{"compound": "rhombohedral Cl₆MnZr", "space_group": "R3̄", "method": "r2SCAN+U", "volume [Å³ per atom]": 30.1}